Within r2SCAN, an O vacancy near the interface of amorphous Al2O3 on amorphous SiO2 (1.2 Å into the amorphous Al2O3 from interface 1, total charge +2, reaction: H in the O vacancy + H on a nearby anion → the vacancy + H2) (remark: one path at one site in one model; an end point may not be fully relaxed; the reactants have a lower arrangement; not checked against measurements) is found to have a reaction energy (negative = exothermic) of 0.00 eV.
the •Ga≡N3 defect near the interface of SiO₂ on polar-face GaN (0.7 Å into the GaN from interface 1, the Ga face, (0001), of GaN against SiO2, total charge 0, reaction: Ga• + H2O → Ga-OH + H) was studied in r2SCAN (remark: one path at one site in one model; the released atom ends up bonded, not free; the end is hardly a minimum; the end differs between HSE06 and r2SCAN; not checked against measurements), where its reaction energy (negative = exothermic) equals 1.66 eV.
a Si dangling bond backed by two C and one N near the nitrided SiO<sub>2</sub>/4H-SiC(11-20) interface (0.6 Å into the 4H-SiC from interface 1, total charge -1, reaction: Si-H + H in a bond of the channel → bare Si + H2) was studied in r2SCAN (remark: one path at one site in one model; the same calculation in HSE06 missed its lab check), where its reaction energy (negative = exothermic) equals -1.33 eV.
Within HSE06, an O vacancy near the interface of amorphous Al2O3 on bixbyite In2O3(001) (1.1 Å into the amorphous Al2O3 from interface 2, total charge 0, reaction: the O vacancy + H2 → 2 H on its cations) (remark: one path at one site in one model; an end point may not be fully relaxed; may include a change elsewhere in the stack; not checked against measurements) is found to have a reaction energy (negative = exothermic) of -1.30 eV.